Calculated properties

- S1 Se1 Zn2 in P6₃mc, no. 186: QSGW with the vertex vertex-corrected QSGW band gap 3.21 eV, vertex-corrected QSGW direct band gap 3.21 eV
- F5 Fe2 in C2, no. 5: r2SCAN+U cell volume per atom 13.0 Å^3/atom
- inverse spinel Mg₂SnO₄ in Imma, no. 74: G0W0 with the Bethe-Salpeter equation (from r2SCAN) theoretical optical band gap (G0W0-BSE) 5.08 eV, lowest direct exciton energy (G0W0+BSE) 5.08 eV, theoretical binding energy of the exciton associated with the optical gap 0.41 eV
- Li2 Ni7 in P3̄1m, no. 162, u: 8.5, double counting: fixed, kelvin: 600: PBEsol+DMFT at 600 K with U = 8.5 eV and a fixed double counting spectral weight on magnetic ions normalised to the total at the poorer edge of the DMFT energy gap, assigned 0 if there is no gap or a broad band sets it 0.0 %
- FeTcF7 in Cm: r2SCAN+U mass per unit volume 3.73 g/cm³, decomposition energy ΔEd (compound minus competing phases) 63 meV per atom
- La1 P3 Sr3 in C2, no. 5: DFT (r2SCAN) magnetic moment 0.00 μB per atom
- Al1 F4 Na1 in Cmcm, no. 63: r2SCAN+rVV10 magnetic moment 0.00 μB per atom
- tetragonal RbCrF3 perovskite in I4/mcm: DFT (r2SCAN) cell volume per atom 15.2 Å^3/atom
- Bi1 Br2 O2 Tl1 in Pmmn, no. 59: vdW-DF3-opt2 mass per unit volume 7.54 g/cm³, decomposition energy ΔEd (compound minus competing phases) 8 meV per atom
- Pd1 Tl1 in Pmmm, no. 47, spin polarization neglected: DFT (r2SCAN) cell volume per atom 21.8 Å^3/atom
- Al1 C2 Li1 O6 in R3̄, no. 148: DFT (r2SCAN) cell volume per atom 8.7 Å^3/atom
- Co1 Fe1 Ir2 in Pmma, no. 51: DFT (r2SCAN) cell volume per atom 13.0 Å^3/atom